Simulation summary

1. (11-20) YNaOS surface (space group #156), film thickness 6.4 Å: DFT (PBEsol) electron affinity 2.11 eV
2. (010) ordered MgSe0.75Te0.25 surface (space group #8), film thickness 4.3 Å: DFT-LDA electron affinity 3.30 eV
3. (11-20) V2MnCoSb2 surface (space group #160), film thickness 8.3 Å: HSE06 hybrid DFT (remark: doubtful) electron affinity 4.03 eV
4. (11-20) ordered In0.4Ga0.2Al0.4As surface (space group #160), film thickness 8.3 Å: r2SCAN meta-GGA electron affinity 3.89 eV
5. ordered W0.5Mo0.5STe (space group #8), 2D form, 2 ML: rev-vdW-DF2 electron affinity 4.04 eV
6. H2Al2SO3, neutral vacancy on the O sublattice (site 3 of 3) in a sheet, supercell size: 32 atoms: DFT (PBEsol) (remark: doubtful) electron affinity 0.98 eV
7. (010) orthorhombic KCNS surface, film thickness 9.9 Å: r2SCAN meta-GGA electron affinity 1.47 eV
8. (110) rutile MgF2 surface, film thickness 16.4 Å: DFT (PBE) electron affinity 2.85 eV
9. ordered Hf0.75Ti0.25S2 (space group #10), 2D form, 1-layer: DFT-LDA electron affinity 5.73 eV
10. TiSn2S3Se3 (space group #146), 2D form, 1-layer: r2SCAN+rVV10 (remark: doubtful) electron affinity 6.01 eV
11. 2H-SnS2 (space group P-3m1), sheet, 3 layers: DFT-LDA electron affinity 5.40 eV; vs observed: SnS2 (P-3m1): electron affinity = 4.16 eV (single crystal, 300 K, slight surface contamination, possible band bending, XPS and IPES)
12. BiSbSe2Te (space group #160), 2D form, 3 ML: HSE06 hybrid DFT (remark: doubtful) electron affinity 5.41 eV
13. SnPtSe4 (space group #12), 2D form, 1-layer: PBE+rVV10L electron affinity 4.67 eV
14. (0001) beta-Si3N4 surface, film thickness 5.8 Å: SCAN electron affinity 3.80 eV; vs observed: Si3N4 (amorphous): electron affinity = 2 eV
15. (110) BC8 Ge surface, film thickness: 7.4 Å, termination: H: DFT-LDA electron affinity 3.58 eV
16. hieratite (K2SiF6), (110) surface, film thickness 8.8 Å: r2SCAN meta-GGA electron affinity 1.08 eV
17. defect stannite ZnIn2Se4 (space group I-42m), (101) surface, 5.1 Å film: PBE+D3 electron affinity 4.78 eV
18. AlCl3, Ge substituting for Al in a sheet, 25% Ge: DFT (PBE) electron affinity 6.11 eV
19. Al2NP (space group R3m), (11-20) surface, 8.6 Å film: HSE06 hybrid DFT electron affinity 4.01 eV
20. 3R-MoS2, 2D form, 2 ML: HSE06@PBE (remark: doubtful) electron affinity 3.77 eV; vs observed: MoS2 (P63/mmc): electron affinity = 4 eV
21. (11-20) trigonal LiNbO3 surface, film thickness 7.7 Å: HSE06@PBE electron affinity 3.57 eV; vs observed: LiNbO3 (R3c): electron affinity = 1.5 eV
22. SiO2, (001) film, about 7 Å thick, with S for the outermost O: r2SCAN+rVV10 electron affinity 4.06 eV
23. InGaAsSb (space group R3m), (11-20) surface, 6.6 Å film: DFT (PBE) electron affinity 4.55 eV
24. BiSbSeTe2 (space group #160), 2D form, 1-layer: PBE+D3(BJ) (remark: doubtful) electron affinity 4.33 eV
25. CsCl, thin film exposing the (110) face, approximately 8 Å thick, with Rb on the outermost Cs sites: DFT (PBE) electron affinity 1.30 eV
26. zabuyelite (Li2CO3) (space group #15), (001) surface, film thickness 11.5 Å: DFT (PBEsol) electron affinity 1.14 eV
27. galena (PbS) (space group #225), (110) surface, film thickness 8.3 Å: DFT-LDA electron affinity 3.68 eV; vs observed: PbS (Fm-3m): electron affinity = 4.6 eV (300 K)
28. (010) ZnGeN2 surface (space group #14), film thickness 6.4 Å: RPBE electron affinity 3.92 eV
29. (001) ordered Ge0.5Si0.5O2 surface (space group #4), film thickness 7.1 Å: HSE06@PBE electron affinity 4.92 eV
30. brizziite (NaSbO3), (11-20) surface, film thickness 5.3 Å: optB88-vdW electron affinity 4.65 eV
31. CdI2-type SnSe2, 2D form, 5 ML: PBEsol+D3(BJ) electron affinity 5.38 eV; vs observed: SnSe2 (P-3m1): electron affinity = 5.18 eV (n-type)
32. (110) tetragonal GeS2 surface (space group #122), film thickness 9.8 Å: rev-vdW-DF2 electron affinity 4.43 eV